1. Lu3Al5O12 (Ia-3d), Y substituting for Lu, 1 in 12: DD-RSH-CAM computed widest band gap in the vicinity of the Fermi level 8.399 eV, computed ε(lowest unoccupied) − ε(highest occupied) 8.399 eV [experiment: undoped Lu3Al5O12 (garnet, Ia-3d): optical gap = 7.5 eV (Ce3+-activated phosphor host)]
2. orthorhombic BaCdS2 (#62): DFT-HSE06 (remark: doubtful: this method may have relaxed the cell to another structure than the given one) computed widest band gap in the vicinity of the Fermi level 2.810 eV, computed ε(lowest unoccupied) − ε(highest occupied) 2.810 eV
3. monoclinic Cs2SrSn2Se4 (#12), neutral Se vacancy (V_Se) (3-fold site), periodic cell with 27 atoms: DD-r²SCANH (remark: doubtful) computed widest band gap in the vicinity of the Fermi level 1.008 eV
4. monoclinic Cd3Zn3S4Te2 (#8): DFT-r2SCAN computed widest band gap in the vicinity of the Fermi level 0.900 eV, computed ε(lowest unoccupied) − ε(highest occupied) 0.900 eV
5. monoclinic Hf2TiGeO8 (#10): v2-sregTM computed widest band gap in the vicinity of the Fermi level 2.397 eV, computed ε(lowest unoccupied) − ε(highest occupied) 2.397 eV
6. triclinic InGa3Al4N8 (#1), neutral In interstitial (In_i), periodic cell with 32 atoms: BLYP (remark: doubtful) computed widest band gap in the vicinity of the Fermi level 0.796 eV
7. orthorhombic MgScCrS4 (#74): DFT-PBEsol computed widest band gap in the vicinity of the Fermi level 0.665 eV, computed ε(lowest unoccupied) − ε(highest occupied) 0.665 eV
8. orthorhombic NbMo2ReTe8 (#25): DFT-HSE06 computed widest band gap in the vicinity of the Fermi level 1.014 eV, computed ε(lowest unoccupied) − ε(highest occupied) 1.014 eV
9. triclinic Ga5Al2P3As4 (#1): DFT-HSE06 computed widest band gap in the vicinity of the Fermi level 2.117 eV, computed ε(lowest unoccupied) − ε(highest occupied) 2.117 eV
10. RaPdO2 (Cmcm), neutral O vacancy, 32-atom cell: DFT-HSE06 (remark: doubtful) computed widest band gap in the vicinity of the Fermi level 1.449 eV
11. monoclinic SrHOI (#12): DFT-HSE06 computed widest band gap in the vicinity of the Fermi level 4.868 eV, computed ε(lowest unoccupied) − ε(highest occupied) 4.868 eV
12. Na2Li2NpO5 (Cm): DD-RSH-CAM (remark: doubtful) computed widest band gap in the vicinity of the Fermi level 5.869 eV